DFT results

Sr6ZnTc2O12 [C2/m]; r2SCAN; electrons per atom (filled shells, Zn 3d): 9.9; band centre from the valence band top (filled shells, Zn 3d): -5.09 eV; electrons per atom (filled shells, Tc 4d): 4.6; band centre from the valence band top (filled shells, Tc 4d): -4.44 eV; electrons per atom (filled shells, O 2p): 5.1; band centre from the valence band top (filled shells, O 2p): -3.17 eV
tetragonal IrPt₂Al₃ [P4/mmm]; r2SCAN; electrons per atom (filled shells, Ir 5d): 8.2; band centre from the Fermi level (filled shells, Ir 5d): -3.80 eV; electrons per atom (filled shells, Pt 5d): 9.1; band centre from the Fermi level (filled shells, Pt 5d): -4.57 eV; electrons per atom (filled shells, Al 3p): 2.2; band centre from the Fermi level (filled shells, Al 3p): -5.41 eV
SrFeOSe [Pnma]; r2SCAN; electrons per atom (filled shells, Fe 3d): 6.3; band centre from the valence band top (filled shells, Fe 3d): -2.94 eV; electrons per atom (filled shells, O 2p): 5.2; band centre from the valence band top (filled shells, O 2p): -4.70 eV; electrons per atom (filled shells, Se 4p): 5.2; band centre from the valence band top (filled shells, Se 4p): -3.07 eV
triclinic C₁₀H₁₀N₅O₆V [P-1]; r2SCAN+rVV10; electrons per atom (filled shells, V 3d): 3.0; band centre from the valence band top (filled shells, V 3d): -2.84 eV; electrons per atom (filled shells, C 2p): 2.5; band centre from the valence band top (filled shells, C 2p): -5.57 eV; electrons per atom (filled shells, O 2p): 4.7; band centre from the valence band top (filled shells, O 2p): -2.69 eV